First-principles data

We ran DFT-HSE06 on Cl on C's site in C (space group Fd-3m) (charge -1, spin 1, about C2v symmetry, nucleus: C with 4 C at 1.53 to 1.55 Å, 2.33 Å from the atom with the most spin, mean of 4 alike) and found that its carbon-13 contact hyperfine coupling is 18.7 MHz, its b(¹³C) (where A∥ = a + 2b) is 1.45 MHz, its N↑ − N↓ in the atom's Voronoi cell is 0.029 electrons, its s-projected spin magnetization within the atom's PAW sphere is 0.005 electrons and its p contribution to the site's PAW-sphere spin magnetisation is 0.012 electrons. When Cu on Si's site in 4H-SiC (space group P63mc) (4H polytype, charge -1, spin 1, on the hexagonal site of Si, about C3v symmetry, nucleus: C with 4 Si at 1.88 to 1.90 Å, 4.76 Å from the atom with the most spin, mean of 6 alike) is calculated with DD-PBE0 on HSE06 geometries (remark: not fully relaxed), the carbon-13 contact hyperfine coupling is 5.56 MHz, the b(¹³C) (where A∥ = a + 2b) is 1.99 MHz and the N↑ − N↓ in the atom's Voronoi cell is 0.035 electrons. We ran r2SCAN on HSE06 geometries on a C_O center in α-quartz silicon dioxide (space group No. 154) (charge 0, spin 1, about C1 symmetry, nucleus: C with 2 Si at 1.79 Å, part of the defect and with the most spin) (remark: in a test radical the isotropic part was over 25% off the all-electron value) and found that its carbon-13 contact hyperfine coupling is 160 MHz and its b(¹³C) (where A∥ = a + 2b) is -37.2 MHz. When the F_i–C_Si center in Si (silicon) (charge 0, spin 1/2, about Cs symmetry, nucleus: C with 4 Si at 1.95 to 2.01 Å, part of the defect, 1.95 Å from the atom with the most spin) is calculated with DFT-HSE06 (remark: this charge is never the stable one; probably depends on the cell's size), the carbon-13 contact hyperfine coupling is 86.7 MHz, the b(¹³C) (where A∥ = a + 2b) is 0.65 MHz, the N↑ − N↓ in the atom's Voronoi cell is 0.032 electrons, the s-projected spin magnetization within the atom's PAW sphere is 0.011 electrons and the p contribution to the site's PAW-sphere spin magnetisation is 0.004 electrons.